Pd2NiGe4 [R-3m, No. 166] (at the lattice parameters of Pd2NiSn4) was studied in DFT-HSE06, where its density of states within about 0.2 eV of the Fermi level equals 0.428 states/eV per atom.
NbCr3C4 [Pm-3m, No. 221] (-2% (001) biaxial strain) was studied in SCAN+rVV10, where its density of states within about 0.2 eV of the Fermi level equals 0.540 states/eV per atom, its spin polarisation near the Fermi level equals 73.68 % and its largest spin moment on one atom equals 2.327 μB.
Ti3Ru2Ga3 [P-62m, No. 189] was studied in DFT-HSE06, where its density of states within about 0.2 eV of the Fermi level equals 0.505 states/eV per atom.
Sn2GeC [P-6m2] was studied in MS2, where its density of states within about 0.2 eV of the Fermi level equals 0.361 states/eV per atom.
L12 FePt3 was studied in DFT-r2SCAN (remark: not the ground state), where its density of states within about 0.2 eV of the Fermi level equals 0.582 states/eV per atom, its mean Fermi velocity equals 4.882 10⁵ m/s, its spin polarisation near the Fermi level equals -11.63 % and its largest spin moment on one atom equals 3.651 μB. When it is measured, the ordered moment is 3.3 μB (Cu3Au type, for Fe, 0 K, saturation moment).
Within r²SCAN+D3(BJ), CaCuO2 [P21/m, No. 11] is found to have a density of states within about 0.2 eV of the Fermi level of 0.229 states/eV per atom.
Within r²SCAN+rVV10, Fe5Ga [C2/m, No. 12] (without spin polarization) is found to have a density of states within about 0.2 eV of the Fermi level of 1.411 states/eV per atom.
SnIn2Se2Te2 [I-4m2] was studied in DFT-HSE06, where its density of states within about 0.2 eV of the Fermi level equals 0.230 states/eV per atom.
Pt3In [I4/mmm, No. 139] was studied in HSE03, where its density of states within about 0.2 eV of the Fermi level equals 0.626 states/eV per atom and its mean Fermi velocity equals 4.726 10⁵ m/s.
Within DFT-PBEsol, ZrNb4N5 [C2/m, No. 12] is found to have a density of states within about 0.2 eV of the Fermi level of 0.409 states/eV per atom.
TaRhCu4 [F-43m, No. 216] was studied in SCAN+rVV10, where its density of states within about 0.2 eV of the Fermi level equals 0.279 states/eV per atom.
Within DFT-PBEsol, V5CdC2 [Immm, No. 71] is found to have a density of states within about 0.2 eV of the Fermi level of 0.597 states/eV per atom, a shear modulus (Hill average) of 93.45 GPa, a Young's modulus (Hill average) of 244.8 GPa, a Poisson's ratio (Hill average) of 0.309, a longitudinal speed of sound in a polycrystal of 6.982 km/s and a transverse speed of sound in a polycrystal of 3.668 km/s.
Cr3Ge [Pm-3n, No. 223] (ε_[111] = +1%, uniaxial) was studied in DFT-r2SCAN, where its density of states within about 0.2 eV of the Fermi level equals 0.722 states/eV per atom, its energy relative to the unstrained cell equals 1.216 meV/atom and its uniaxial stress, positive in tension equals 3.404 GPa.
Ti4SnC2Se [P-6m2, No. 187] (under an applied pressure of 20 GPa) was studied in SCAN, where its density of states within about 0.2 eV of the Fermi level equals 0.371 states/eV per atom.
TaMo2 [Fd-3m, No. 227] (at the lattice parameters of TaCr2) was studied in rMS-RPBEl, where its density of states within about 0.2 eV of the Fermi level equals 1.145 states/eV per atom.
Within vdW-DF, TlFeSe2 [C2/m, No. 12] (ε_[010] = -3%, uniaxial) (remark: not the ground state; doubtful) is found to have a density of states within about 0.2 eV of the Fermi level of 0.729 states/eV per atom.
Within DFT-r2SCAN, CoIr3Ge2 [P-6m2, No. 187] (under an applied pressure of 4 GPa) is found to have a density of states within about 0.2 eV of the Fermi level of 0.572 states/eV per atom.
Within rev-vdW-DF2, PS2 [P-3m1, No. 164] (at the lattice parameters of AsS2) is found to have a density of states within about 0.2 eV of the Fermi level of 0.488 states/eV per atom, a mean Fermi velocity of 5.054 10⁵ m/s, a shear modulus (Hill average) of 15.74 GPa, a Young's modulus (Hill average) of 38.24 GPa, an elastic constant C11 of 87.82 GPa and an elastic constant C12 of 36.42 GPa.
Within HSE12s, fluorite-type platinum dialuminide is found to have a density of states within about 0.2 eV of the Fermi level of 0.331 states/eV per atom and a mean Fermi velocity of 11.93 10⁵ m/s.
Within DFT-r2SCAN, ScCr2Ge2 [I4/mmm, No. 139] is found to have a density of states within about 0.2 eV of the Fermi level of 0.399 states/eV per atom and a largest spin moment on one atom of 3.111 μB.
Ca2Cu5Al2 [P4/mmm, No. 123] was studied in optB88-vdW (remark: doubtful), where its density of states within about 0.2 eV of the Fermi level equals 0.501 states/eV per atom.
Within DFT-HSE06, Au5Pd2Zn [I4/mmm, No. 139] is found to have a density of states within about 0.2 eV of the Fermi level of 0.255 states/eV per atom.
Within DFT-PBEsol, Sr2TaO4 [I4/mmm] is found to have a density of states within about 0.2 eV of the Fermi level of 0.347 states/eV per atom, a shear modulus (Hill average) of 61.83 GPa, a Young's modulus (Hill average) of 162.2 GPa, an elastic constant C11 of 286.6 GPa, an elastic constant C12 of 50.67 GPa and an elastic constant C13 of 92.06 GPa.
NbWS4 [R3m, No. 160] was studied in r²SCAN+D3(BJ), where its density of states within about 0.2 eV of the Fermi level equals 0.434 states/eV per atom.
Within SG4, Zr4NbC3N2 [R-3m, No. 166] is found to have a density of states within about 0.2 eV of the Fermi level of 0.230 states/eV per atom.
Within TM, cubic BaFeO3 [Pm-3m] (-1.2% uniaxial strain along [001]) is found to have a density of states within about 0.2 eV of the Fermi level of 0.230 states/eV per atom, a spin polarisation near the Fermi level of -18.94 %, a largest spin moment on one atom of 2.927 μB, an energy relative to the unstrained cell of 1.205 meV/atom and a uniaxial stress, positive in tension of -2.563 GPa.
Y2Ni3 [Cmce, No. 64] (at the lattice parameters of Sc2Ni3) was studied in OFR2, where its density of states within about 0.2 eV of the Fermi level equals 0.567 states/eV per atom.
Within LAK, FeAlSn [I4mm] (+0.75% biaxial strain in the (001) plane) is found to have a density of states within about 0.2 eV of the Fermi level of 0.517 states/eV per atom, a mean Fermi velocity of 6.090 10⁵ m/s, a spin polarisation near the Fermi level of -23.87 % and a largest spin moment on one atom of 2.661 μB.
Fe3Ir [P4/mmm, No. 123] (under biaxial strain of +3.6% in the (001) plane, other dimensions fixed) was studied in TM, where its density of states within about 0.2 eV of the Fermi level equals 0.556 states/eV per atom, its spin polarisation near the Fermi level equals -17.52 %, its largest spin moment on one atom equals 2.867 μB, its energy relative to the unstrained cell equals 45.15 meV/atom and its mean in-plane stress, positive in tension equals 15.21 GPa.
VRu8 [I4/mmm, No. 139] was studied in rev-vdW-DF2, where its density of states within about 0.2 eV of the Fermi level equals 1.199 states/eV per atom.
PtNb2S4Se2 [C2/m, No. 12] (+1.2% (010) biaxial strain) was studied in HSE06+D3(BJ), where its density of states within about 0.2 eV of the Fermi level equals 0.138 states/eV per atom.
Within r²SCAN-L, Fe5CoNi2 [I4/mmm, No. 139] (+2% (001) biaxial strain) is found to have a density of states within about 0.2 eV of the Fermi level of 0.717 states/eV per atom, a spin polarisation near the Fermi level of -58.96 % and a largest spin moment on one atom of 2.700 μB.